Simulation summary

PBEsol on HSE06 geometries gives the (Zr_Ga–Ca_Ga) defect complex in beta-gallium oxide in C2/m, No. 12 (+1 charge state, spin-1/2, at Ga sites with 6 and 6 O neighbors at average distances of 2.00 and 2.00 Å respectively, near-C1 symmetry) a net spin on all the Ca atoms of 0.00 electrons, a net spin on all the Ga atoms of -0.01 electrons, a net spin on all the O atoms of 1.02 electrons and a net spin on all the Zr atoms of 0.00 electrons.

r2SCAN on HSE06 geometries gives the (N_O–Ca_Hf) defect complex in baddeleyite-type hafnium oxide (defect charge +1, spin quantum number 1, O lattice site coordinated to 3 Hf, ⟨d⟩ = 2.08 Å, point symmetry approx. C1) a net spin on all the Ca atoms of 0.02 electrons, a net spin on all the Hf atoms of 0.04 electrons, a net spin on all the N atoms of 1.30 electrons and a net spin on all the O atoms of 0.64 electrons.